First-principles data

Within PBEsol+SOC, WO3 (space group Pm-3m) (+3.6% biaxial strain in the (111) plane) (remark: without LO-TO splitting) is found to have a highest zone-center phonon frequency of 566 cm-1. Within LMBJ, tetragonal KSr2NSe (space group P4/mmm) (remark: doubtful: the gap is so narrow that the bands may be inverted) is found to have a hole mass (harmonic mean over directions) of 0.570 m_e. Within DFT-PBEsol, monoclinic CaMg3H4N4 (space group P2) is found to have a calculated smallest direct gap of 2.216 eV. orthorhombic TiAuZnAl (space group Pmmm) was studied in hybrid DFT (HSE06), where its transverse speed of sound in a polycrystal equals 2.627 km/s and its elastic Debye temperature equals 348.7 K.